ZnGeAsP (Cc, no. 9) was studied in GW (G0W0@r2SCAN), where its calculated band gap equals 1.67 eV.
Within r2SCAN+rVV10, Y6RuBi2 (P-62m, no. 189) is found to have a sizes of spin moments (with spin-orbit coupling, Ru) of 0.17 μB and a net spin moment (with spin-orbit coupling) of 2.73 μB per formula unit.